r2SCAN+rVV10 gives an O vacancy with added H and OH near the interface of amorphous SiO2 on monolayer MoS2 (1.8 Å into the a-SiO₂ from interface 1) (remark: one site in one model; includes a wider rearrangement of the stack; a lower structure may be missing; not checked against measurements) a binding energy (positive if bound) relative to a free H atom and a free OH radical (Fermi level at the VBM of monolayer MoS2) of 7.78 eV.